First-principles data

Formula & Space group & System & Method & Remark & Result \\
\hline
monoclinic HfO2 & P21/c & Ca on Hf's site next to Ti on Hf's site, charge -1, spin 1/2, about C1 symmetry, nucleus: O with 3 Hf at 2.05 to 2.13 Å, 2.73 Å from the atom with the most spin & PBEsol on HSE06 geometries & this charge is never the stable one; the sign means little, as η is near 1 & quadrupole coupling eQVzz/h of ¹⁷O 0.53 MHz \\
baddeleyite (ZrO$_2$) & - & pair made of a germanium-for-zirconium substitution and a germanium-for-zirconium substitution, charge -1, spin 1/2, about C1 symmetry, nucleus: O with 3 Zr at 2.13 to 2.18 Å, 2.54 Å from the atom with the most spin & r²SCAN on HSE06 geometries & this charge is never the stable one & quadrupole coupling eQVzz/h of ¹⁷O -0.67 MHz; net spin on the atom (in its Voronoi cell) 0.095 electrons \\